| compound | system | theory | remark | minimum principal value of the onsite force-constant tensor Φii of the nickel atom [eV/Å²] | intermediate principal on-site spring constant k_mid of nickel [eV/Å²] | on-site IFC of Ni (stiffest axis) [eV/Å²] |
|---|---|---|---|---|---|---|
| 4H-silicon carbide | nickel at an interstitial site, 4H, q = +1, 1 unpaired spin(s) | r²SCAN | rough, as its electronic state depends on the k-points | 10.5 | 13.0 | 20.7 |